transition-state theory on r2SCAN+rVV10 (no better than guessing on published processes) predicts that the initial uptake of HfCl4 after the inhibitor bis(dimethylamino)dimethylsilane (100 Pa; a layer with a one-molecule gap in each cell wherever it stays) on bare W(110) versus amorphous SiO2 with 4.1 OH per nm² (precursor at 10 Pa) (remark: this method missed its lab check on sticking probabilities; first steps on ideal surfaces, not a film's selectivity; one patch of a glass that a learned potential made; the slab has a lower form; this approach missed its lab check on selectivity; uptake on SiO2 may be too high; uptake on W(110) may be too high) has a log10 of the uptake selectivity for W(110) over SiO₂ (ratio of rates) at 150 °C of 0.1, a log10 of the uptake selectivity for W(110) over SiO₂ (ratio of rates) at 250 °C of 0.5 and a log10 of the uptake selectivity for W(110) over SiO₂ (ratio of rates) at 350 °C of 1.1.